{"formula": "zinc blende Si0.5Ge0.5", "sg": "#216", "case": "Co substituting for Si (CoSi), an ordered alloy, charge -1, spin 1, about Cs symmetry", "xc": "HSE06", "total spin population on the Co atoms [electrons]": 2.26, "total spin population on the Ge atoms [electrons]": -0.24, "total spin population on the Si atoms [electrons]": -0.02}
{"formula": "molybdenum phosphide (MoP)", "sg": "#187", "case": "N bound to the P vacancy, N next to 6 Mo", "xc": "r²SCAN", "remark": "rough, from a coarse k-mesh", "Ω_rel [Å^3]": -8.1}
{"formula": "bare Mo(110)", "case": "C atom (bonded to 3 H and C; C-C 1.52 Å) of intact adsorbed Hf(OEt)4, coverage 0.65 per nm²", "xc": "r2SCAN on r2SCAN+rVV10 geometries", "remark": "a charge-transfer final state, so the main line may lie higher", "C Bader charge (core-hole state, incl. hole charge) [e]": -1.11, "core-hole-induced increase in the adsorbate's Bader electron count (overestimates CT)": 0.43}
{"formula": "amorphous phase of In-Ga-Zn-O with 3:1:2 cation stoichiometry", "case": "In atom (bonded to 5 O; 2.78 Å from the defect) at interstitial H (charge +1; as a hydroxyl; nearest metals Zn at 2.5 Å, In at 2.5 Å, In at 2.8 Å, In at 2.9 Å and Ga at 2.9 Å)", "xc": "r²SCAN", "remark": "not checked against measurements; a learned potential made the glass; without the cell's charged background, about 0.2 eV higher per unit of positive charge; with the core hole its sign may differ", "initial-state In 1s core-level binding energy shift relative to the In average in the defect-free film [eV]": 0.79, "initial-state ΔBE(In 1s) vs. the same atom without the defect [eV]": 0.13}
{"formula": "AlN (space group P63mc) doped with 1.3×10²¹ cm⁻³ Se (2.78% of the N sublattice)", "case": "periodic array of neutral dopants, at the undoped r2SCAN lattice, site symmetry m", "xc": "r²SCAN", "remark": "not checked against measurements", "average first-shell distance around selenium [Å]": 2.299, "minimum nearest-neighbor bond length d_min of Se [Å]": 2.266, "longest bond length around Se [Å]": 2.339, "displacement Δr of Se relative to the host lattice site [Å]": 0.09, "M_tot per dopant [Bohr magnetons]": 1, "average bond length of the replaced host atom before doping [Å]": 1.891}
{"formula": "additional F atom in a-Ru72B28", "case": "in one cell, at the highest saddle of the easiest endless path, with nearby atoms B 1.89, Ru 2.11, Ru 2.22, Ru 2.27, Ru 2.28 Å away, without zero-point energy", "xc": "PBEsol on rescaled r2SCAN geometries", "remark": "not checked against measurements; for H in metallic glasses such barriers are mostly above the measured ones; a learned potential made the glass", "permeation activation energy E_P per atom with respect to F2 gas [eV]": 1.72}
{"formula": "hydroxylated α-Al2O3(0001) surface bearing 15.3 bridging OH per nm²", "case": "reaction O-SiH2(NEt2)* + H2O → O-SiH2(OH)* + HNEt2 (co-reactant's ligand exchange; following O-H* + SiH2(NEt2)2 → O-SiH2(NEt2)* + HNEt2; the grafted Si is bonded to one O of the surface), 1.37 nm² cell", "xc": "r2SCAN+rVV10", "zero-point vibrational energy (ZPVE) correction to the barrier from the adsorbed state [eV]": -0.05, "ZPE(TS) − ZPE(separated reactants) [eV]": 0.04, "zero-point correction to the adsorption energy of the unreacted molecule [eV]": 0.09, "ZPE contribution to ΔE_rxn (separated products relative to separated reactants) [eV]": 0.11}
{"formula": "F⁻ attack on a Si(OH)F2-GeH3 cluster representing SiGe with Si–Ge bond rupture in aqueous medium", "case": "3 further explicit waters, etchant at 1 mol/L, associative path", "xc": "ωB97M-V/SMD//B3LYP-D4", "remark": "this method missed its lab check; in ωB97M-V/SMD it lies below a neighboring minimum, so is no barrier from that side", "activation free energy from the separated reactants to the first transition state (Si–F bond formation) at 25 °C [kJ/mol]": 14.8, "Gibbs free energy of TS3 (H transfer) relative to the separated reactants at 25 °C [kJ/mol]": 26.2, "ΔG‡ of TS4 (H transfer) measured from the separated reactants at 25 °C [kJ/mol]": 35.4}
{"formula": "monoclinic ZrO2", "sg": "P21/c", "case": "Ga on Zr's site", "xc": "DD-RSH-CAM", "remark": "this method missed its lab check", "E_c − ε(−/3−) [eV]": 0.33}
{"formula": "gas-phase dissociation ScCp2H → ScCpH + Cp", "xc": "ωB97M-V//ωB97X-D3(BJ)", "remark": "not checked against measurements", "bond dissociation energy at 0 K [eV]": 4.35}
{"formula": "disilicon dinitride oxide (Si2N2O)", "sg": "#36", "case": "C–P defect pair (CN–PSi), charge -1, spin 1/2, about C1 symmetry, nucleus: N with 2 Si at 1.72 to 1.73 Å and 1 P at 1.74 Å, 1.74 Å from the atom with the most spin", "xc": "r2SCAN on HSE06 geometries", "remark": "this charge is never the stable one", "quadrupolar coupling constant C_Q for nitrogen-14 [MHz]": -2.90, "site spin magnetisation (Voronoi-cell integration) [electrons]": 0.039}
{"formula": "H-free amorphous silicon oxycarbide with 9 at.% C (Si42C10O64 model)", "case": "reaction Si-C + HCl → Si-Cl + H-C of one molecule with one Si-C bond, at one 1.88 Å bond picked for a low transition state, with the attacked Si bonded to 2 O and 2 C, and the leaving C to 4 Si at angles of 87°, 109° and 139° to the bond", "xc": "transition-state theory on r2SCAN+rVV10", "remark": "not checked against measurements; the glass is a bond-switching model; rough, as the saddle's unstable mode wasn't resolved; no tunnelling or back reaction", "log₁₀ A (pre-exponential factor A in s⁻¹, with zero-point correction, 25 °C)": 12.0, "log₁₀ k (k in s⁻¹, from the reactant complex, 400 °C)": -1.7, "log₁₀ k_eff (effective rate per bond in s⁻¹, equilibrium with 1 bar gas, 400 °C)": -5.3, "log₁₀ A (pre-exponential factor A in s⁻¹, with zero-point correction, 400 °C)": 11.8, "log₁₀ k (k in s⁻¹, from the reactant complex, 900 °C)": 3.9, "log₁₀ k_eff (effective rate per bond in s⁻¹, equilibrium with 1 bar gas, 900 °C)": -0.7}